Simulation summary

| compound | space group | method | remark | ΔE_mix vs. P3m1 MgZnO₂ and P3m1 CdZnO₂ [meV per atom] |
|---|---|---|---|---|
| MgCd₂Zn₃O₆ | R3 | HSE06 | doubtful: it includes the strain energy of another functional's geometry | -5.489 |